Calculated properties

compound, symmetry, case, method, remark, result
Ir3Y5, P63/mcm, "substitutional Ta on the Y site (14-fold site), substituted fraction x = 1/20", r²SCAN, -, a-axis lattice constant 8.272 Å; c-axis length 6.233 Å; average nearest-neighbor distance at the 14-coordinate dopant site 3.098 Å; per-atom volume change ΔV/V0 -1.240 %
(11-20)-oriented Ca4La surface, R-3m, slab thickness = 3.8 Å, HSE06, -, N(E) within ~0.2 eV of EF 1.300 states/eV per atom
PdAgZnIn, F-43m, "Au substituting for Zn, 1 in 8", r²SCAN, doubtful, ΔE_sub -0.1 eV
ordered Mg0.75Cd1.25Si, P-43m, -, r²SCAN, -, optical reflectance for 589 nm light 52.91 %; optical extinction coefficient at a wavelength of 589 nm 2.244; optical extinction coefficient at a wavelength of 193 nm 2.073